First-principles data

| Formula | Case | Theory | Remark | N-C bond length (min) [angstrom] | Largest bond length d(N–C) [angstrom] | Bond length d(N-Si) [angstrom] | Perpendicular height above the outermost heavy atom of the adsorbate-free substrate [angstrom] |
|---|---|---|---|---|---|---|---|
| fluorinated monoclinic HfO2(001) surface with 7.6 bridging F atoms per nm² | N atom (bonded to 2 C and Si) of intact adsorbed SiMe2(NMe2)2, adsorption density 0.95 nm⁻² | r2SCAN+rVV10 | one of several forms of this termination; the surface is metastable, as it has a lower form | 1.44 | 1.45 | 1.71 | 2.5 |